formula; space group; functional; result
SnP2Se6; R3; r2SCAN+rVV10; "mean Sn on-site force constant 135 N/m; mean P on-site force constant 285 N/m; mean Se on-site force constant 120 N/m"
junitoite (CaZn2Si2O7·H2O); -; DFT (r2SCAN); "mean Ca on-site force constant 120 N/m; mean Zn on-site force constant 193 N/m; mean H on-site force constant 265 N/m; mean Si on-site force constant 733 N/m; mean O on-site force constant 338 N/m"
ZnSr2O3; Pnma; DFT (r2SCAN); "mean Sr on-site force constant 130 N/m; mean Zn on-site force constant 176 N/m; mean O on-site force constant 128 N/m"
Ca4O3F2; C2/m; DFT (r2SCAN); "mean Ca on-site force constant 155 N/m; mean O on-site force constant 126 N/m; mean F on-site force constant 86 N/m"